DFT results

We ran r2SCAN meta-GGA on the N_O-Hᵢ associate in hexagonal GeO₂ (charge +1, C1 symmetry, local vibrational mode: the 2nd highest of 3, a bend or wag of H across its bond to N) and found that its harmonic wavenumber is 1152 cm-1 and its harmonic wavenumber (¹⁵N in place of ¹⁴N at the defect's N) is 1147 cm-1.
We ran r²SCAN+rVV10 on the band of the Al-Mo stretch of Mo bonded to four Al, two Cl and O (mixed with the motion of the slab's own bonds; one mode per cell) at the reacting site after the step MoO2Cl2 → MoOCl2* + O* on clean (111) surface of aluminum (cell covering 1.1 square nanometres) (remark: such values missed their lab check in r2SCAN+rVV10; the product may have lower forms; less sure, as it couples to atoms that were held) and found that its harmonic wavenumber is 312 cm-1.
We ran rev-vdW-DF2 on the band of the Ru-O stretch of O bonded to Ru (one mode per cell) at the reacting site after the step RuO4 → RuO3* + O* on clean (0001) surface of ruthenium (cell covering 1.0 square nanometres) (remark: such values missed their lab check in r2SCAN+rVV10; the product may have lower forms) and found that its harmonic wavenumber is 926 cm-1.
When the Mg_C-Cᵢ associate in diamond (C) (charge -1, C1 but nearly Cs symmetry, local vibrational mode: the highest of 2 found about its light atoms, mostly of atoms other than the defect's C) is calculated with RPBE at r²SCAN's lattice, the harmonic wavenumber is 1860 cm-1.
We ran rev-vdW-DF2 on the band of the Si-O stretch of OH bonded to Si (mixed with the bend of OH bonded to Si; motion of the slab's own bonds; 8 modes per cell) at the reacting site after the step O-MoOCl3* + H2O → O-MoOCl2(OH)* + HCl (earlier: MoOCl4 binds at O-H and loses Cl as HCl) on SiO₂(101) (α-cristobalite, 4.9 single silanols/nm²) (cell covering 1.6 square nanometres) (remark: such values missed their lab check in r2SCAN+rVV10; the product may have lower forms) and found that its harmonic wavenumber (intensity-weighted mean) is 883 cm-1.
When the band of the Mo-F stretch of F bonded to Mo and Rh (the higher in wavenumber of 2 such; one mode per cell) at the reacting site after the step MoF6 → MoF5* + F* on clean (111) surface of rhodium (cell covering 1.0 square nanometres) is calculated with DFT (PBEsol) (remark: such values missed their lab check in r2SCAN+rVV10; the product may have lower forms), the harmonic wavenumber is 541 cm-1.
We ran r2SCAN meta-GGA on the N_O-Na_Zn associate in wurtzite OZn (P6₃mc, #186) (charge +4, C1 symmetry, local vibrational mode: the 3rd highest of 5 found about its light atoms) (remark: its lab check passed, but had no case like this; further local modes may be missing) and found that its harmonic wavenumber is 839 cm-1 and its harmonic wavenumber (¹⁵N in place of ¹⁴N at the defect's N) is 834 cm-1.
When the band of the bend of SiH bonded to three Si (4 modes per cell) at the reacting site after the step SiHCl3(g) → SiHCl2* + Cl* (at two neighbouring top atoms (bare Si and bare Si)) on Si(111) surface with all other sites capped by H (cell covering 1.2 square nanometres) is calculated with DFT (PBEsol) (remark: the product may have lower forms), the harmonic wavenumber (intensity-weighted mean) is 588 cm-1.